At the r²SCAN level, a neutral Co-on-Nb antisite in TiNbCo4 in F-43m (24-atom cell) (remark: doubtful) shows a net spin moment of the cell of 22.66 μB.
According to r²SCAN, In substituting for Mg (next to 1 S and 3 Se) in Mg3SSe2 in Imm2 (1 in 15) (remark: doubtful: the moment doesn't fit the electron count, so bands are partly filled on this k-mesh) has a net spin moment of the cell of 0.751 μB and a largest spin moment on one atom of 0.207 μB.
According to rSCAN, cobalt incorporated on the iron sublattice (Co_Fe) in naquite (FeSi) (25% Co doping) (remark: doubtful: the moment doesn't fit the electron count, so bands are partly filled on this k-mesh) has a net spin moment of the cell of 3.15 μB and a largest spin moment on one atom of 1.135 μB.
At the PBEsol level, a neutral H interstitial in HfZrTiGeO8 in I-4 (24-atom cell) (remark: doubtful) shows a net spin moment of the cell of 0.999 μB and a largest spin moment on one atom of 0.416 μB.
At the BLYP level, a neutral vacant gallium site (Va_Ga) (next to 1 As and 3 Sb) in In₂GaSbAs₂ in P3m1 (48-atom supercell) (remark: doubtful) shows a net spin moment of the cell of 0.273 μB and a largest spin moment on one atom of 0.030 μB.
According to optB88-vdW, a neutral magnesium antisite on the manganese site (Mg_Mn) in Li₂MgMn₃O₈ in R3̄m (56-atom supercell) has a net spin moment of the cell of 31 μB and a largest spin moment on one atom of 2.731 μB.
According to rev-vdW-DF2, selenium incorporated on the chlorine sublattice (Se_Cl) in CdCl2-type NiCl₂ (12.5% Se doping, -2% biaxial strain in the (0001) plane) has a net spin moment of the cell of 6.979 μB and a largest spin moment on one atom of 1.393 μB.
At the MS2 level, a neutral vacant cobalt site (Va_Co) (6-fold site) in Co₃O₄ in Fd3̄m (28-atom supercell) shows a net spin moment of the cell of 3 μB and a largest spin moment on one atom of 2.676 μB.
According to LDA, aluminum incorporated on the germanium sublattice (Al_Ge) (site 2 of 3) in Ge₃Si₃N₈ in Pm (site fraction 1/6) (remark: doubtful) has a net spin moment of the cell of 0.000 μB and a largest spin moment on one atom of 0.000 μB.
According to revPBE+D3, a neutral Cl vacancy (site 3 of 3) in Mg2Cl3Br in P3m1 (24-atom cell) has a net spin moment of the cell of 1 μB and a largest spin moment on one atom of 0.032 μB.
According to LDA, a neutral Ba vacancy (site 3 of 3) in Ba4Ta2O9 in P63/m (30-atom cell) has a net spin moment of the cell of 2 μB and a largest spin moment on one atom of 0.135 μB.
At the r²SCAN+D3(BJ)-ATM level, a neutral tantalum interstitial (Taᵢ) in Ta₃NbN₄O₄ in Cm (36-atom supercell) shows a net spin moment of the cell of 1 μB and a largest spin moment on one atom of 0.197 μB.
According to PBEsol+U, a neutral vacant iron site (Va_Fe) in rokühnite (H₄FeO₂Cl₂) (36-atom supercell) has a net spin moment of the cell of 14 μB and a largest spin moment on one atom of 4.268 μB.
At the PBEsol level, a neutral vacant tin site (Va_Sn) (site 1 of 2) in a sheet of Sn₃PbO₄ (32-atom supercell) shows a net spin moment of the cell of 2 μB and a largest spin moment on one atom of 0.101 μB.
According to r²SCAN0, silicon incorporated on the aluminum sublattice (Si_Al) (site 3 of 3) in GaAl₇As₈ in P4̄m2 (site fraction 1/14) (remark: doubtful) has a net spin moment of the cell of 0.000 μB and a largest spin moment on one atom of 0.000 μB.
According to rVV10, a substitutional phosphorus atom (P_C) (site 1 of 2) in graphite (C) in P6₃/mmc (site fraction 1/48) (remark: doubtful) has a net spin moment of the cell of 0.281 μB and a largest spin moment on one atom of 0.017 μB.